Calculated properties

Within r2SCAN, Li2TlAs (R3m) is found to have a formation energy per atom of -0.48 eV/atom. Within optB86b-vdW, NbHSeS (P63mc) is found to have a formation energy per atom of -0.86 eV/atom. LuGaI (P3̄m1) was studied in r2SCAN+rVV10, where its formation energy per atom equals -1.09 eV/atom. Ca₃Zr₂Ta₂O₁₂ (R3) was studied in HSE06, where its formation energy per atom equals -3.27 eV/atom. calcium hydroxide bromide (C2/m) was studied in r2SCAN+rVV10, where its formation energy per atom equals -2.21 eV/atom. Within r2SCAN+rVV10, AsPS₃ (R3m) is found to have a formation energy per atom of 0.01 eV/atom. PbBrCl (F-43m) was studied in r2SCAN, where its formation energy per atom equals -1.20 eV/atom. Within r2SCAN+rVV10, PrRhCd₂ (Fm3̄m) is found to have a formation energy per atom of -0.20 eV/atom. antifluorite beryllium carbide was studied in r2SCAN, where its formation energy per atom equals -0.29 eV/atom. Experiment gives Be2C (Fm-3m) a formation enthalpy of -117.15 kJ/mol (298.15 K). Within r2SCAN, ZnSi3P2 (Imm2) is found to have a formation energy per atom of -0.08 eV/atom. Pb3Sb2Te6 (P2/m) was studied in r2SCAN+rVV10, where its formation energy per atom equals -0.30 eV/atom. K₂Ta₂O₅ (P4/mmm) was studied in r2SCAN, where its formation energy per atom equals -2.59 eV/atom. Within r2SCAN, RuBe₂ (P6̄2m) is found to have a formation energy per atom of -0.43 eV/atom. Within r2SCAN, La3LuO (Pm-3m) (no spin) is found to have a formation energy per atom of -1.23 eV/atom. magnesium telluromolybdate (P2₁2₁2) was studied in r2SCAN+rVV10, where its formation energy per atom equals -2.05 eV/atom. Within r2SCAN+rVV10, BaY₂Se₄ (Pnma) is found to have a formation energy per atom of -2.32 eV/atom. SrBi₂Po₄ (R3̄m) was studied in r2SCAN+rVV10, where its formation energy per atom equals -0.57 eV/atom. Within r2SCAN, Pt₂PbSb (P6̄m2) is found to have a formation energy per atom of -0.37 eV/atom. Within PBEsol, TaBe₂B₃ (P3m1) is found to have a formation energy per atom of -0.10 eV/atom. TiNbSbO₆ (C2) was studied in r2SCAN, where its formation energy per atom equals -2.63 eV/atom. NaGa₂Ge₂ (I4/mmm) was studied in PBE, where its formation energy per atom equals -0.08 eV/atom. Sr₄Al₆O₁₁Te (Cm) was studied in r2SCAN, where its formation energy per atom equals -3.08 eV/atom. Within r2SCAN, LiCaHg (Pnma) is found to have a formation energy per atom of -0.43 eV/atom. LuScS₂ (P3̄m1) was studied in r2SCAN, where its formation energy per atom equals -2.02 eV/atom. ZrTl (P4/mmm) was studied in r2SCAN, where its formation energy per atom equals -0.16 eV/atom. TlCa₃F₄ (P4/mmm) was studied in PBE, where its formation energy per atom equals -2.99 eV/atom. Within r2SCAN, stannite-type copper zinc germanium sulfide is found to have a formation energy per atom of -0.56 eV/atom. LiCuGa (P6₃/mmc) was studied in PBEsol, where its formation energy per atom equals -0.24 eV/atom. Within r2SCAN+rVV10, Y5I8 (C2/m) is found to have a formation energy per atom of -1.32 eV/atom. perovskite cesium calcium fluoride was studied in r2SCAN+rVV10, where its formation energy per atom equals -3.79 eV/atom. La₂SbBr₂ (P3̄m1) was studied in r2SCAN+rVV10, where its formation energy per atom equals -1.87 eV/atom. Within r2SCAN+D4, silver iodide (P6̄m2) is found to have a formation energy per atom of -0.21 eV/atom. In experiments on AgI (phase not stated), the formation enthalpy is -61.87 kJ/mol, or -0.3206 eV/atom.